We ran HSE06 on F_C–N_C in 4H-SiC (4H polytype, charge -1, spin 1/2, on the hexagonal site of C and the quasi-cubic site of C, about C1 symmetry, nucleus: C with 4 Si at 1.87 to 1.93 Å, 4.71 Å from the atom with the most spin) and found that its isotropic ¹³C hyperfine coupling a is 37.6 MHz, its axial ¹³C hyperfine coupling b (A∥ = a + 2b) is 3.68 MHz, its net spin on the atom (in its Voronoi cell) is 0.048 electrons, its net s spin on the atom (in its PAW sphere) is 0.006 electrons and its net p spin on the atom (in its PAW sphere) is 0.018 electrons.